First-principles data

gas-phase dissociative ionization e⁻ + AlH(NHMe) → AlH + NHMe⁺ (rearranged) + 2 e⁻ by CCSD(T)//ωB97X-D3(BJ) (remark: not checked against measurements) => reaction threshold energy from thermochemistry at 0 K 8.71 eV
gas-phase dissociative electron attachment e⁻ + InH(NEtMe) → In(NEtMe) + H⁻ by CCSD(T)//ωB97X-D3(BJ) (remark: not checked against measurements) => reaction threshold energy from thermochemistry at 0 K 0.30 eV
gas-phase ion-pair formation e⁻ + GeMeBr2 → GeBr2⁻ + CH3⁺ + e⁻ by B2GP-PLYP-D3(BJ)//ωB97X-D3(BJ) (remark: not checked against measurements) => reaction threshold energy from thermochemistry at 0 K 9.47 eV
gas-phase EI fragmentation of (CuBr)2 giving [CuBr]⁺ + CuBr + 2e⁻ by r2SCAN-D4//ωB97X-D3(BJ) (remark: not checked against measurements) => reaction threshold energy from thermochemistry at 0 K 11.87 eV
the gas-phase dissociative ionization e⁻ + GeH(OH)2 → Ge(OH)2⁺ + H + 2 e⁻ by PBE0-D3(BJ)//ωB97X-D3(BJ) (remark: not checked against measurements) => reaction threshold energy from thermochemistry at 0 K 10.68 eV
gas-phase dissociative ionization e⁻ + NbMe4 → NbMe3⁺ + CH3 + 2 e⁻ by B2GP-PLYP-D3(BJ)//ωB97X-D3(BJ) (remark: not checked against measurements) => reaction threshold energy from thermochemistry at 0 K 9.21 eV
gas-phase dissociative electron attachment e⁻ + Si(SiMe3)F3 → Si(SiMe3)F2 + F⁻ by ωB97M-V//ωB97X-D3(BJ) (remark: not checked against measurements) => reaction threshold energy from thermochemistry at 0 K 3.50 eV
gas-phase ion-pair formation e⁻ + W(tBu)Cl5 → W(tBu)Cl4⁺ + Cl⁻ + e⁻ by ωB97M-V//ωB97X-D3(BJ) (remark: not checked against measurements; a ground state's spin is unsure) => reaction threshold energy from thermochemistry at 0 K 6.23 eV
gas-phase dissociative electron attachment e⁻ + Ta(tBu)Cl4 → Ta(tBu)Cl3 + Cl⁻ by B2GP-PLYP-D3(BJ)//ωB97X-D3(BJ) (remark: not checked against measurements) => reaction threshold energy from thermochemistry at 0 K 0.31 eV
the gas-phase dissociative ionization e⁻ + VO(NH2) → VO⁺ + NH2 + 2 e⁻ by r2SCAN-D4//ωB97X-D3(BJ) (remark: not checked against measurements) => reaction threshold energy from thermochemistry at 0 K 10.77 eV
the gas-phase ion-pair formation e⁻ + ZnH(NEt2) → ZnH⁻ + NEt2⁺ (rearranged) + e⁻ by ωB97M-V//ωB97X-D3(BJ) (remark: not checked against measurements) => reaction threshold energy from thermochemistry at 0 K 7.31 eV
gas-phase ion-pair process e⁻ + AlCl(NH2)2 → AlCl(NH2)⁺ + NH2⁻ + e⁻ by CCSD(T)//ωB97X-D3(BJ) (remark: not checked against measurements) => reaction threshold energy from thermochemistry at 0 K 11.17 eV
Cl-loss channel forming TaCl3(OSiH3)⁻ in DEA to gaseous TaCl4(OSiH3) by PBE0-D3(BJ)//ωB97X-D3(BJ) (remark: not checked against measurements) => reaction threshold energy from thermochemistry at 0 K 2.32 eV
gas-phase dissociative electron attachment e⁻ + V(O)Me → VO⁻ + CH3 by PBE0-D3(BJ)//ωB97X-D3(BJ) (remark: not checked against measurements) => reaction threshold energy from thermochemistry at 0 K 1.26 eV
gas-phase dissociative electron attachment e⁻ + AlMe → Al + CH3⁻ by B2GP-PLYP-D3(BJ)//ωB97X-D3(BJ) (remark: not checked against measurements) => reaction threshold energy from thermochemistry at 0 K 3.01 eV
H⁺ fragment ion production via e⁻ + HNSi → SiN + H⁺ + 2e⁻ in the gas phase, parent molecule: iminosilylene by r2SCAN-D4//ωB97X-D3(BJ) (remark: not checked against measurements) => reaction threshold energy from thermochemistry at 0 K 18.81 eV
gas-phase dissociative electron attachment e⁻ + HNEt2 → NHEt⁻ + C2H5, parent molecule: diethylamine by r2SCAN-D4//ωB97X-D3(BJ) (remark: not checked against measurements) => reaction threshold energy from thermochemistry at 0 K 2.65 eV
electron-impact ion-pair formation from gas-phase F3NO giving NF3⁺ and O⁻ by ωB97M-V//ωB97X-D3(BJ) (remark: not checked against measurements) => reaction threshold energy from thermochemistry at 0 K 13.87 eV
H⁺ fragment ion production via e⁻ + Si(O)HBr → SiOBr + H⁺ + 2e⁻ in the gas phase by PBE0-D3(BJ)//ωB97X-D3(BJ) (remark: not checked against measurements) => reaction threshold energy from thermochemistry at 0 K 16.94 eV
O⁺ fragment ion production via e⁻ + CrO2F → CrOF + O⁺ + 2e⁻ in the gas phase by B2GP-PLYP-D3(BJ)//ωB97X-D3(BJ) (remark: not checked against measurements; the double hybrid and the other functionals disagree; spin-contaminated) => reaction threshold energy from thermochemistry at 0 K 17.30 eV
gas-phase dissociative ionization e⁻ + TaCl(NMe2) → Ta(NMe2)⁺ + Cl + 2 e⁻ by PBE0-D3(BJ)//ωB97X-D3(BJ) (remark: not checked against measurements; a ground state's spin is unsure) => reaction threshold energy from thermochemistry at 0 K 11.41 eV
gas-phase dissociative electron attachment e⁻ + InCl2(OMe) → InCl(OMe) + Cl⁻ by ωB97M-V//ωB97X-D3(BJ) (remark: not checked against measurements) => reaction threshold energy from thermochemistry at 0 K 0.15 eV
gas-phase ion-pair process e⁻ + SiH(OH)2 → SiH(OH)⁺ + OH⁻ + e⁻ by ωB97M-V//ωB97X-D3(BJ) (remark: not checked against measurements) => reaction threshold energy from thermochemistry at 0 K 10.80 eV
the gas-phase ion-pair formation e⁻ + CF3CH=CHF → CHFCHCF2⁺ + F⁻ + e⁻, parent molecule: (E)-1,3,3,3-tetrafluoropropene by B2GP-PLYP-D3(BJ)//ωB97X-D3(BJ) (remark: not checked against measurements) => reaction threshold energy from thermochemistry at 0 K 9.06 eV